compound & case & method & remark & segregation energy from the energetically most favorable site in bulk molybdenum (negative if exothermic) [eV] \\
\hline
P diffusion along the Σ5(310)[001] symmetric tilt GB in bcc Mo & - & DFT-PBEsol & the same calculation in r2SCAN missed its lab check & -1.46 \\
Ti diffusion along the coincidence interface of Mo(110) with Ti-terminated TiN(111) & 14:13 supercell match, relative rotation 0.8°, with the strain (0.2% and -2.7%) applied to TiN & RPBE & the same calculation in r2SCAN missed its lab check; an idealized interface & 0.15 \\